DFT results

When Cs$_4$KGeAs$_3$ (Pnma) (temperature: 300) is calculated with Boltzmann equation in r2SCAN, the κ$_l$,avg (300 K, phonon BTE, r2SCAN) is 0.25 W m-1 K-1, the κ$_{lat}$ along the lowest-conductivity axis (T = 300 K, BTE, r²SCAN) is 0.20 W m-1 K-1, the anisotropy factor κ$_{lat}$(max)/κ$_{lat}$(min) at T = 300 K from the BTE with the r2SCAN meta-GGA is 1.40, the r2SCAN average phonon linewidth-to-frequency ratio at 300 K is 6.7 % and the relative coherence contribution to the lattice thermal conductivity at 300 K (r2SCAN) is 52 %.

When Al2GeO5 (C2/c) (temperature: 300) is calculated with Boltzmann equation in r2SCAN, the κ$_l$,avg (300 K, phonon BTE, r2SCAN) is 15.59 W m-1 K-1, the κ$_{lat}$ along the lowest-conductivity axis (T = 300 K, r²SCAN) is 14.3 W m-1 K-1, the anisotropy factor κ$_{lat}$(max)/κ$_{lat}$(min) at T = 300 K from the BTE with the r2SCAN meta-GGA is 1.22, the average relative linewidth ⟨Γ/ω⟩ at 300 K from the r2SCAN phonon Boltzmann equation is 1.10 % and the coherence fraction κ$_C$/(κ$_P$ + κ$_C$) at 300 K from r2SCAN BTE calculations is 3.71 %.